Computed values

Calculations on the aqueous oxidation of the Ge-Ge bond of GeH2F-GeH3 (a cluster model of germanium) by peracetic acid (3 further explicit waters, etchant at 1 mol/L, multistep oxidation) with ωB97M-V/C-PCM//B3LYP-D4 (remark: this method missed its lab check; probably too high, as this functional overestimates saddles with a long O-O bond) yield a G(TS2) − G(separated reactants) at 25 °C (TS2: Ge–O formation, Ge–Ge and O–O cleavage, 2 H transfers) of 133.7 kJ mol⁻¹. With rev-vdW-DF2, we obtain for the decomposition RhF6* → RhF5* + F* over MnP-structured RhSi (011), Si termination, axes b < a < c (remark: this method puts whole depositions too far uphill) a reaction energy for separately adsorbed reactants and products of -2.76 eV. With r2SCAN+rVV10//rev-vdW-DF2, we obtain for CH3C(CH)CH surface species on a Mo3Si(110) slab with silicon termination (remark: the same calculation in rev-vdW-DF2 missed its lab check) a ΔE_form (ref. CH4(g) and H2(g)) of 3.67 eV. With r2SCAN+rVV10, we obtain for N-substituted o-Hf0.5Zr0.5O2 (Pca2₁, polar) with N on 3.12% of anion sites and compensating vacancies on 1.56% of O sites (stress-free cell, one SQS of composition Hf16Zr16O61N2, uniform +P to -P reversal, polar ↔ spacer layers) (remark: not checked against measurements) a switching barrier Eb of 64.8 meV per formula unit, an energy of the switched state referenced to the as-built state, dopants staying on the same sites of 33.7 meV per formula unit and a switched charge density along c divided by two (Ps) of 51.6 μC cm⁻². Calculations on CH2NC(CH3)NC* → CHNC(CH3)NC* + H* on Co/Si-terminated CoSi(100) with optB88-vdW//rev-vdW-DF2 (remark: not checked against measurements) yield a reaction energy for separately adsorbed reactants and products of 0.43 eV. Calculations on a free-standing (111) slab, 0.62 nm thick, of cubic NiSi2 (No. 225) (slab of 6 atomic layers cleaved to leave Si 0.78 Å above the underlying Ni plane on each face) with r2SCAN meta-GGA (remark: this method missed its lab check on elements' work functions) yield a workfunction ϕ of 4.61 eV. With transition-state theory on ωB97M(2)//PBE0-D3(BJ) with Lindemann falloff, we obtain for the gas-phase reaction Cu(hfac)2 → Cu(hfac)(CF3) + CF3C(O)CHCO (hfac: hexafluoroacetylacetonate) (remark: the same calculation in ωB97M-V missed its lab check on main-group rates; a bond opens before this saddle, over an unknown barrier) a log₁₀ kub (s⁻¹), upper bound at T = 300 °C and p(N2) = 100 Pa of -8.4. With r2SCAN meta-GGA, we obtain for an O atom (bonded to 2 In, 1 Ga and 1 Zn; 3.70 Å from the defect) at interstitial H (charge -1; as H on metal; nearest metals Ga at 1.6 Å, Zn at 2.3 Å, Zn at 2.5 Å, In at 3.1 Å and Ga at 3.1 Å) in InGaZnO4 quenched into the amorphous state at 270 K ps⁻¹ (remark: not checked against measurements; a learned potential made the glass; usually not the lowest form at this charge; without the cell's charged background, about 0.2 eV higher per unit of positive charge; with the core hole its sign may differ) an initial-state oxygen 1s core-electron binding energy minus its mean value in the film without defects of -0.28 eV and an initial-state oxygen 1s core-electron binding energy minus that of the same atom without the defect of -0.18 eV. With DFT-LDA, we obtain for polar orthorhombic (Pca21) Hf0.5Zr0.5O2 with In on 6.25% of the cation sites and Ta on 6.25% of the cation sites (stress-free cell, one SQS of composition Hf14Zr14In2Ta2O64, uniform +P to -P reversal, polar ↔ spacer layers) (remark: not checked against measurements; another path to the same state is lower) a switching barrier Eb of 124.5 meV per formula unit. With GGA-PBEsol, we obtain for Au–vacancy pair on the Al sublattice in cubic AuAl2 (No. 225) (remark: the same calculation in r2SCAN missed its lab check on diffusion in compounds) a migration energy of 0.86 eV and a Q (formation plus migration), stoichiometric crystal at 300 °C of 3.79 eV. Calculations on SiO adsorbed on Al/Ni-terminated NiAl(110) with rev-vdW-DF2 (remark: this method missed its lab check) yield an E_ads (negative if bound) of -2.24 eV and a formation energy referenced to gas-phase H2O, SiH4 and H2 of -0.93 eV. Calculations on the gas-phase dissociation PH2(OMe) → PH(OMe) + H with r2SCAN-D4//ωB97X-D3(BJ) (remark: not checked against measurements) yield a ΔE_diss(0 K) of 3.15 eV. Calculations on tetragonal (P42/nmc) Hf0.5Zr0.5O2 with Gd on 6.25% of the cation sites and compensating vacancies on 1.56% of the O sites (clamped to the polar phase's (111) plane at -1% biaxial strain, in its own lowest orientation, one quasi-random Hf15Zr15Gd2O63 cell) with r2SCAN meta-GGA (remark: the same calculation in r2SCAN+rVV10 missed its lab check) yield an energy referenced to the polar Pca21 film of 14.4 meV per formula unit. With CCSD(T)//ωB97X-D3(BJ), we obtain for the gas-phase dissociative electron attachment e⁻ + IrClBr2 → IrClBr + Br⁻ (remark: not checked against measurements) a 0 K thermochemical limit for the reaction of -1.27 eV. With ωB97M-V/SMD//B3LYP-D4, we obtain for aqueous-phase Si–O bond scission in the SiO2 cluster model Si(OH)2F-OSi(OH)3 by HF in the presence of HCl (associative mechanism, 3 additional explicit waters, preformed etchant complex at 1 mol/L) (remark: this method missed its lab check; the change with temperature is unreliable) a ΔG‡(80 °C, largest rise from reactants or any earlier minimum) of 49.3 kJ mol⁻¹ and a log10(k_Eyring/s⁻¹) per bond at 80 °C with 1 mol/L pre-associated etchant of 5.6. With PBEsol on r2SCAN geometries, we obtain for interstitial nitrogen at a coherent (111) twin boundary in cubic Pt (No. 225) (remark: not checked against measurements) a segregation energy for the most stable site in the planar fault, with negative values meaning binding of -0.191 eV.